{"compound": "BaPd3Ga4", "space_group": "P4/mmm", "system": "neutral Ba vacancy, 32-atom cell", "method": "DFT (r2SCAN)", "density of states within about 0.4 eV of the Fermi energy [states/eV per atom]": 0.442}
{"compound": "HfAuCuIn", "system": "film with its surfaces parallel to the (110) planes, ca. 9 Å thick", "method": "DFT (r2SCAN)", "electron work function [eV]": 4.58}
{"compound": "HfVGa", "space_group": "#74", "system": "point defect W_V, 1-in-12 replacement", "method": "optB88-vdW", "remark": "doubtful: it includes the strain energy of another functional's geometry", "substitution energy E_sub [eV]": 0.25}
{"compound": "antifluorite Mg2Ge", "space_group": "Fm-3m", "system": "S substituting for Ge, 12.5% S", "method": "DD-RSH-CAM", "remark": "doubtful", "cell spin magnetic moment [μB]": 0.000}
{"compound": "D022 TiAl₃", "space_group": "#139", "system": "point defect Ag_Ti, 1-in-16 replacement", "method": "DFT (r2SCAN)", "substitution energy E_sub [eV]": 2.17}
{"compound": "Mg2ZnO3", "system": "(001) film, about 13 Å thick ({100} on the underlying cubic axes), with Hg for the outermost Zn", "method": "hybrid DFT (HSE06)", "electron affinity (EA) [eV]": 3.15}
{"compound": "ZrNb2CrC4", "space_group": "R3m", "system": "(11-20) surface, 6.3 Å film", "method": "DFT (PBEsol)", "electron work function [eV]": 3.91}
{"compound": "tetragonal CsAuBr₃ perovskite", "space_group": "#139", "system": "(100) surface plane, 11.5 Å thick film", "method": "DFT (r2SCAN)", "electron affinity (EA) [eV]": 5.36}
{"compound": "V₂Ni₃", "space_group": "#63", "system": "(001) surface plane, 8.2 Å thick film", "method": "hybrid DFT (HSE06)", "remark": "doubtful", "net spin moment [μB per atom]": 0.79}
{"compound": "ordered Hg₀.₁₂₅Zn₀.₈₇₅S₀.₇₅Se₀.₂₅", "space_group": "#156", "system": "neutral point defect V_Zn (site 6 of 7), 48-atom host supercell", "method": "PBEsol+D3", "remark": "doubtful: the moment doesn't fit the electron count, so bands are partly filled on this k-mesh", "cell spin magnetic moment [μB]": 0.645, "highest spin moment of any atom [μB]": 0.077}
{"compound": "Sr2Zr3O8", "space_group": "C2/m", "system": "Hf substituting for Zr (site 2 of 2), 1 in 6", "method": "SCAN0", "calculated widest band gap in the vicinity of the Fermi level [eV]": 6.631, "calculated highest occupied to lowest unoccupied eigenvalue gap [eV]": 6.631}
{"compound": "ZrBi", "space_group": "#129", "system": "(100) surface plane, 11.9 Å thick film", "method": "rMS-RPBEl", "density of states within about 0.2 eV of the Fermi energy [states/eV per atom]": 0.597}
{"compound": "Hf4IrAu", "space_group": "P4/mmm", "system": "(110) surface, 9.1 Å film", "method": "DFT (PBEsol)", "calculated band gap [eV]": 0.00}
{"compound": "Au₃AgIn₅", "space_group": "#119", "method": "hybrid DFT (HSE06)", "calculated band gap [eV]": 0.00}
{"compound": "Ru₂PtGa₃", "space_group": "#65", "method": "DFT (PBEsol)", "lowest Γ-point phonon frequency excluding acoustic modes (imaginary reported as negative) [cm-1]": 80.40}
{"compound": "Ca4Pd2N", "space_group": "I4/mmm", "system": "(100) surface, 9.3 Å film", "method": "HSE03", "remark": "doubtful: it includes the strain energy of another functional's geometry", "E_surf [J/m2]": 0.60}